DFT results

compound & symmetry & theory & static SHG coefficient d for parallel polarizations in the optimal direction [pm/V] & powder d$_{eff}$ in the static limit [pm/V] \\
\hline
4H-ZnSe & P6$_{3}$mc, no. 186 & r2SCAN, static, by perturbation theory & 25.18 & 13.01 \\
Zn$_{2}$BO$_{4}$H & P2$_{1}$, no. 4 & r2SCAN, static, by perturbation theory & 1.55 & 0.87 \\
ZnTe & P6$_{3}$mc, no. 186 & r2SCAN, static, by perturbation theory & 63.06 & 31.71 \\